DFT results

- ZrSiO₄ (Cmmm): GGA-PBE length of lattice vector a 6.414 angstrom, b lattice parameter 6.613 angstrom, length of lattice vector c 2.984 angstrom, ρ 4.810 g/cc, mean nearest-neighbour distance 1.867 angstrom, mean separation ⟨d⟩ between zirconium and its 6 closest neighbors 2.087 angstrom; vs experiment: ZrSiO4 (α, I41/amd): density = 4.7 g/cm³
- (112̄0) Cs₄PBr surface (R3̄m), thickness t = 9.4 Å: GGA-PBE conduction band minimum below the vacuum level 1.82 eV
- (112̄0) GaBSb₂ surface (R3m), thickness t = 6.0 Å: GGA-PBEsol work function φ 4.07 eV
- (101̄0) FeNi surface (R3̄m), thickness t = 5.8 Å: GGA-PBEsol computed electronic band gap 0.00 eV
- rhodochrosite (MnCO3) (R-3c), neutral F interstitial, 40-atom cell: r²SCAN net magnetic moment of the simulation cell (spin only) 1 μ_B, maximum atom-resolved spin moment 4.257 μ_B
- CdZnCl4 (C2/m), sheet, 2 layers: PBE+D3 conduction band minimum below the vacuum level 3.93 eV
- PtTiSTe₃ (Pm): PET-MAD-S 1.6 (machine-learned potential) (remark: doubtful: it includes the strain energy of another functional's geometry) formation energy -0.71 eV per atom
- Al₄AsPS₃ (P6̄m2): PET-OMAD-S (machine-learned potential) incompressibility 81 GPa
- Ti₄C₃ (R3̄m): GGA-PBE average DOS within approximately ±0.4 eV of the Fermi level 0.619 states/eV per atom
- Cu₄OSe (P4̄3m): GGA-PBEsol average volume per atom 16.9 Å³ per atom
- chalcopyrite AlGaP₂: GGA-PBEsol average volume per atom 20.3 Å³ per atom
- Al₃YP₂N₂ (Cm): vdW-DF-C09 formation energy -1.06 eV per atom
- Al₂InB₃N₆ (Cm): MACE-MPA-0 (machine-learned potential) formation energy -0.65 eV per atom
- MgZn2Te3 (Imm2), (100) surface, 8.7 Å film: HSE06@PBE conduction band minimum below the vacuum level 3.03 eV
- GaAl₂Rh₃Th₃ (Amm2): r²SCAN average DOS within approximately ±0.4 eV of the Fermi level 0.606 states/eV per atom, formation energy referenced to the P6̄2m phases of ThRhAl and ThRhGa -3.446 meV/atom
- (0 0 1) lacunar spinel Ta₄GaSe₈ surface, thickness t = 15.5 Å: GGA-PBEsol γ_surf 0.41 J m⁻²
- MoW₂Si₆ (C222), vanadium substituting for Mo, 1 of 4 replaced: GGA-PBEsol substitution energy -0.27 eV
- ReWMoS₆ (Cm): DFT-LDA (remark: doubtful) average DOS within approximately ±0.4 eV of the Fermi level 0.405 states/eV per atom
- CdHgZnS3 (P3m1), neutral Hg-on-Zn antisite, under +2% of biaxial strain in the (0001) plane (on the ordered crystal's own axes), 24-atom cell, from the pure elements: GGA-PBEsol ΔEf 0.52 eV
- ZnMgGe₂O₆ (R3): rigid-ion Morse (force field) elastic modulus C44 59.92 GPa, Poisson's ratio (Voigt–Reuss–Hill average) 0.295, vL (polycrystal) 7.431 km/s, transverse acoustic velocity vT in polycrystalline form 4.004 km/s, Debye temperature ΘD from the average sound velocity 621.2 K
- PbC₂O₄ (P1̄), ultrathin sheet, 1-layer slab: rev-vdW-DF2 electron effective mass 2.19 m_0
- NiMnCl₂I₂ (Cm): rev-vdW-DF2 magnetic moment per atom 1.15 Bohr magnetons per atom
- RbAuSe (Cmcm), neutral Au vacancy, under +1.5% of biaxial strain in the (001) plane, 24-atom cell, from the pure elements: GGA-PBEsol ΔEf 1.05 eV
- VNbN₂ (P6̄m2): r²SCAN length of lattice vector a 2.857 angstrom, length of lattice vector c 5.519 angstrom
- (101̄0) IrMn₃ surface (P6₃/mmc), thickness t = 8.8 Å: DFT-LDA (remark: doubtful) computed electronic band gap 0.00 eV; vs experiment: bulk IrMn3 (L12 (AuCu3 type), Pm-3m): band gap = 0 eV (metallic, no gap)
- SnFe₃ (Fm3̄m), neutral Sn vacancy, simulation box of 32 atoms: r²SCAN average DOS within approximately ±0.4 eV of the Fermi level 0.486 states/eV per atom, near-EF spin polarization -32.58 %, net magnetic moment of the simulation cell (spin only) 61.85 μ_B, maximum atom-resolved spin moment 2.957 μ_B
- Al₃ScC₃ (P6₃/mmc), Sn substituting for Al (4-fold site), 1 of 18 replaced: LAK (remark: doubtful: it includes the strain energy of another functional's geometry) substitution energy 2.96 eV
- RuFe2Ni (P4/mmm), (110) surface, 8.4 Å film: DFT-LDA (remark: doubtful: it includes the strain energy of another functional's geometry) γ_surf 2.57 J m⁻²
- (1 1 1) CaF2-type CoSi₂ surface, thickness t = 9.2 Å: RPBE work function φ 5.07 eV; vs experiment: CoSi2 (Fm-3m): work function = 4.4 eV
- Al₃NiCoIr (P4mm), Ge substituting for Al (next to 6 Al, 4 Ir and 4 Ni), dopant: Ge, 8.33%: GGA-PBEsol length of lattice vector a 2.916 angstrom, length of lattice vector c 8.624 angstrom, average distance from the dopant site to its 14 nearest neighbors 2.697 angstrom, relative change in volume per atom 0.289 %
- Ti2SiGe (Pmmm), neutral Ge vacancy, 32-atom cell: GGA-PBE average DOS within approximately ±0.4 eV of the Fermi level 0.748 states/eV per atom
- AlIn₂As₂Sb (P3m1), Mg substituting for In (next to 3 As and 1 Sb), (0001) biaxial strain ε∥ = -1.6% (ordered-cell indexing), 25% Mg: HSE (remark: doubtful) net magnetic moment of the simulation cell (spin only) 0.500 μ_B, maximum atom-resolved spin moment 0.198 μ_B